Calculated properties

At the r²SCAN level, Pd5Pt2Cu4 in C2/m shows an unscreened plasma frequency of 3.42 eV, an rms electron group velocity at EF of 2.56 ×10⁵ m/s, a ρ0λ product of 13.1 ×10⁻¹⁶ Ω m², a minimum plasma frequency of 2.82 eV, a largest intraband plasma frequency of 3.84 eV and a ρλ product along the best axis of 11.0 ×10⁻¹⁶ Ω m². According to r2SCAN+rVV10, BiSnZn2Ba in P4/nmm has a mean atomic volume of 27 Å^3/atom.